DFT results

1. CdI2-type Br2Mg, freestanding sheet, 3 layers thick: r2SCAN+D3(BJ) valence band maximum below the vacuum level 7.71 eV
2. rhombohedral CNb2O(10-10) in #166, 5.5 Å thick: DFT (PBE) E_vac − EF 4.54 eV
3. GeSiCSn in P3m1, As substituting for Sn, 1 in 9: PET-OMat-S (machine-learned potential) substitution energy 1.32 eV
4. RuCoSi2 in P4/mmm: DFT (PBEsol) unit cell dimension a 2.875 Å, c-axis lattice parameter 5.525 Å, density ρ 7.860 g cm⁻³, mean nearest-neighbour (NN) spacing 2.434 Å, smallest interatomic separation 2.408 Å
5. Cd2SeTe in P3m1, (11-20) surface, 4.5 Å film: HSE06@PBE E_vac − E_CBM 3.37 eV
6. orthorhombic AsNiP in #29, V_Ni[0], 24-atom supercell, elemental reference states: PBE+rVV10L (remark: doubtful: it includes the strain energy of another functional's geometry) E_f 3.36 eV
7. trigonal intermetallic Ni2In3(0001) in #164, 16.1 Å thick: DFT (PBEsol) E_vac − EF 4.12 eV
8. HfSSe in C2/m, sheet, 2 layers: r2SCAN+rVV10 valence band maximum below the vacuum level 6.10 eV
9. tetragonal Au4BiGa2SbSn4 in #111: DFT (PBE) (remark: doubtful: it includes the strain energy of another functional's geometry) ΔH_mix relative to Au2GaSn2Sb (P-4m2) and Au2GaSn2Bi (P-4m2) -0.406 meV atom⁻¹
10. orthorhombic Cd2SSeTe2Zn2 in #25: MACE-MPA-0 (machine-learned potential) transverse wave speed cT in a polycrystalline solid 1.815 km s⁻¹, Debye temperature from elastic constants 197.6 K
11. Cu6Br2FI3 in P31m: SevenNet-0 (machine-learned potential) ΔHf -0.35 eV/atom
12. rhombohedral Sb2SnTe4 in #166: DFT-LDA (remark: doubtful: the gap is so narrow that the bands may be crossed or inverted) calculated minimum direct energy gap 0.044 eV
13. trigonal Al2AsGaP2(11-20) in #156, 7.9 Å thick: r2SCAN meta-GGA valence band maximum below the vacuum level 5.75 eV
14. monoclinic Bi2Sb4Se2Te7 in #8, I_Te (site 6 of 7), I doping level: 14.3%: DFT (PBEsol) unit cell dimension a 23.00 Å, cell length b 4.235 Å, c-axis lattice parameter 10.18 Å, average nearest-neighbor distance at the 3-coordinate dopant site 3.249 Å, per-atom volume change ΔV/V0 2.684 %
15. GaSb-I(110), 4.4 Å thick: rev-vdW-DF2 calculated minimum direct energy gap 1.275 eV [measured: bulk GaSb (sphalerite, F-43m): band gap 0.72 eV]
16. willemite-II N4Si3 in #220, V_Si[0], N-rich limit, 28-atom supercell: DFT (PBE) E_f 7.92 eV
17. monoclinic vanadium tungsten silicide (VWSi4) in #12: DFT (PBE) density of states N(E) averaged over approximately EF ± 0.2 eV 0.335 states/eV per atom
18. WSiC2 in P3m1, neutral Si-on-W antisite (site 1 of 2), 32-atom cell: vdW-DF-C09 density of states N(E) averaged over approximately EF ± 0.4 eV 0.312 states/eV per atom
19. tetragonal strontium titanium ruthenium oxide (Sr2TiRuO6) in #123: DFT (PBE) unit cell dimension a 5.608 Å, c-axis lattice parameter 3.897 Å
20. matlockite-type BaFI in P4/nmm, (100) surface, 11.5 Å film: r2SCAN meta-GGA valence band maximum below the vacuum level 5.36 eV
21. PtSe2Te2Ti, Sb_Te (next to 3 Ti) in a sheet, site fraction 1/8: DFT (PBE) (remark: doubtful) E_vac − EF 4.95 eV
22. Sc2Ge2Se5 in P-3m1: PBE0 calculated Eg 1.86 eV
23. hexagonal ordered Hf0.5Zr0.5 in #187: DFT (PBE) ΔHf 0.00 eV/atom
24. monoclinic ordered TiSi0.5Ge0.5 in #6, Zn_Si (site 1 of 4), site fraction 1/8: DFT (PBEsol) unit cell dimension a 7.510 Å, cell length b 3.655 Å, c-axis lattice parameter 8.776 Å, average nearest-neighbor distance at the 12-coordinate dopant site 2.752 Å, per-atom volume change ΔV/V0 0.426 %